Calculated properties

the reactant complex of the gas-phase ligand exchange WH(O)F3 + AlH3 → WH2(O)F2 + AlH2F, singlet by ωB97X-D3(BJ) → distance between the Al and F atoms that become bonded in the reaction 3.47 Å, MBO of the Al–F bond that forms in the reaction 0.00
bimolecular gas-phase insertion step GeH₂ + AlF₃ → Al(GeH₂F)F₂ by ωB97X-D3(BJ) (remark: a species has a lower isomer) → separation in the product of the aluminum and fluorine atoms whose bond was cleaved 3.40 Å, Mayer's bond order for the ruptured aluminum-fluorine bond in the reaction product 0.03, product Al-Ge bond length (bond formed by the reaction) 2.45 Å, MBO of the newly formed Al–Ge bond in the product 0.94, product Ge-F bond length (bond formed by the reaction) 1.75 Å, MBO of the newly formed Ge–F bond in the product 0.89